Computed values

compound	space group	system	functional	remark	result
orthorhombic Na4Pd3AuPb4	C222, No. 21	-	DFT-PBEsol	-	electronic density of states near the Fermi level (within about 0.4 eV) 0.359 states/eV per atom; NaAuPb–NaPdPb mixing energy (Fmmm endmembers as reference) -5.565 meV/atom
tetragonal Pd5InAs	P4/mmm, No. 123	-	DFT-PBE	-	electronic density of states near the Fermi level (within about 0.4 eV) 0.238 states/eV per atom
tetragonal ThSiS	I4/mmm, No. 139	Ge_Si defect, sublattice concentration 1/10	DFT-r2SCAN	doubtful	electronic density of states near the Fermi level (within about 0.4 eV) 0.176 states/eV per atom
orthorhombic ordered Hf0.75Zr0.25N	Cmmm, No. 65	neutral V_Zr defect, 32 atoms/cell	DFT-PBE	-	electronic density of states near the Fermi level (within about 0.4 eV) 0.272 states/eV per atom
triclinic WMoGe2Si2	P1, No. 1	-	DFT-PBE	-	electronic density of states near the Fermi level (within about 0.4 eV) 0.198 states/eV per atom
Hf5ZrN6	P2/m	neutral N interstitial, 24-atom cell	DFT-PBEsol	-	electronic density of states near the Fermi level (within about 0.4 eV) 0.247 states/eV per atom
orthorhombic ordered Hf0.75Ti0.25N	Pmm2, No. 25	-	DFT-r2SCAN	-	electronic density of states near the Fermi level (within about 0.4 eV) 0.271 states/eV per atom
orthorhombic K2Ag8Te3Se3	Pmm2, No. 25	-	r2SCAN+D3(BJ)-ATM+SOC	-	electronic density of states near the Fermi level (within about 0.4 eV) 0.334 states/eV per atom